Ba2AgPuO6 (I4/m)
functional: r2SCAN meta-GGA
ΔH_f: -2.5 eV/atom

Bi2HgPuO8 (Cmmm)
functional: r2SCAN meta-GGA
ΔH_f: -1.4 eV/atom

ordered Mg2Ge0.5Si0.5 (P4/mmm)
functional: r2SCAN meta-GGA
ΔH_f: -0.3 eV/atom

TlNiF6 (P-1)
functional: r2SCAN+U
ΔH_f: -1.9 eV/atom

Mg3Ir2Cu (Cmmm)
functional: r2SCAN meta-GGA
ΔH_f: -0.3 eV/atom

YNiIn6 (P4/mmm)
functional: r2SCAN meta-GGA
ΔH_f: -0.2 eV/atom

D03 Ta3W
functional: r2SCAN meta-GGA
ΔH_f: 0.0 eV/atom

HfZr2Ni2Pt2As4 (Pm)
functional: r2SCAN meta-GGA
ΔH_f: -0.9 eV/atom

Na3Ir2O6 (R-3)
functional: r2SCAN meta-GGA
ΔH_f: -1.2 eV/atom

HgGe(PO4)2 (C2/m)
functional: r2SCAN meta-GGA
ΔH_f: -1.9 eV/atom

Sc3Ni2PdGa3 (P-62m)
functional: r2SCAN meta-GGA
ΔH_f: -0.7 eV/atom

NaMgZnF6 (P42nm)
functional: r2SCAN meta-GGA
ΔH_f: -2.8 eV/atom